compound & symmetry & case & theory & remark & result \\
\hline
non-crystalline Al2O3 carrying 7.2 OH per nm² of surface & - & F atom (bonded to Ta; one of 4 alike) of intact adsorbed TaF5, adsorbed at a surface density of 0.90 × 10¹⁴ per cm² & r²SCAN on r²SCAN+rVV10 geometries & one small patch, and a learned potential made the glass; the surface is metastable, as it has a lower form; a bond of the surface opens & ground-state q_Bader(F) -0.63 e; Bader charge on core-ionised F, counting the hole's positive charge 0.05 e; Bader electrons gained by the adsorbate upon core-hole creation (overestimates the charge transfer) 0.21; range (max − min) of F 1s shifts over like atoms in the initial-state approximation 0.24 eV \\
HfO2(-111) (monoclinic, hydroxylated, 2.3 terminal OH nm⁻² + 2.3 bridging OH nm⁻²) & - & F atom (bonded to Hf of the surface) of reacted ClF3 (split into ClF2 (on Hf) and F (on Hf)), adsorbed at a surface density of 0.76 × 10¹⁴ per cm² & r²SCAN on r²SCAN+rVV10 geometries & other products may be lower & ground-state q_Bader(F) -0.68 e; Bader charge on core-ionised F, counting the hole's positive charge 0.01 e; Bader electrons gained by the adsorbate upon core-hole creation (overestimates the charge transfer) 0.20 \\
α-cristobalite SiO2(101) with 2.4 OSiMe3 and 2.4 OH per nm² & - & F atom (in F3Si; bonded to Si; one of 3 alike) of reacted SiF4 (split into CH3F3Si (with CH3 from the slab, with no bond to the surface) and F (on Si)), coverage 0.61 per nm² & r²SCAN on r²SCAN+rVV10 geometries & one of several forms of this termination; other products may be lower & ground-state q_Bader(F) -0.84 e; Bader charge on core-ionised F, counting the hole's positive charge 0.00 e; Bader electrons gained by the adsorbate upon core-hole creation (overestimates the charge transfer) 0.18; range (max − min) of F 1s shifts over like atoms in the initial-state approximation 0.12 eV \\
bare RuAl(110) & - & F atom (bonded to Al and Ru of the surface) of reacted SF4 (split into FS (on Ru), F (on Al) and 2 × F (on Al and Ru)), coverage 1.00 per nm² & r²SCAN on r²SCAN+rVV10 geometries & other products may be lower & ground-state q_Bader(F) -0.82 e; Bader charge on core-ionised F, counting the hole's positive charge -0.10 e; Bader electrons gained by the adsorbate upon core-hole creation (overestimates the charge transfer) 0.40 \\
4H-SiC & P63mc & B on C's site next to F on C's site, 4H polytype, charge 0, on the C site with 4 Si at 1.89 Å, atom: F with 2 Si at 1.78 to 1.79 Å, part of the defect & r2SCAN & - & F Bader charge q (ground state) -0.99 e \\
non-crystalline InGaZnO4 carrying 6.9 OH per nm² of surface & - & F atom (bonded to W, and to In of the surface; one of 2 alike) of intact adsorbed WF6, adsorbed at a surface density of 0.86 × 10¹⁴ per cm² & r²SCAN on r²SCAN+rVV10 geometries & one small patch, and a learned potential made the glass; the surface is metastable, as it has a lower form; a bond of the surface opens & ground-state q_Bader(F) -0.71 e; Bader charge on core-ionised F, counting the hole's positive charge -0.02 e; Bader electrons gained by the adsorbate upon core-hole creation (overestimates the charge transfer) 0.19; range (max − min) of F 1s shifts over like atoms in the initial-state approximation 0.16 eV \\